We ran r²SCAN on r²SCAN+rVV10 geometries on a surface W atom (bonded to 10 W, and to S and F of the adsorbate; level with the adsorbate-free surface's top heavy atom) beside reacted SF6 (split into FS (on W) and 5 × F (on W)) on bare (110)-oriented tungsten surface (coverage 0.88 per nm²) (remark: other products may be lower) and found that its Bader charge of W (ground state) is 0.34 e and its Bader charge of W (with the core hole, counting its charge) is -0.20 e.